Interstitial sulfur (S_i) in cubic cobalt monosilicide [P213] (a further low-energy defect structure, host Co shifted out of lattice positions, 3 Co and 2 Si around the S atom, which lies 0.85 Å from the closest ideal Co site) was studied in r2SCAN, where its ħω_min of the three S normal modes (frozen host) equals 31 meV, its intermediate ħω of the three localized S modes in a rigid host lattice equals 53 meV and its highest vibrational mode energy ħω of S (host atoms fixed) equals 63 meV.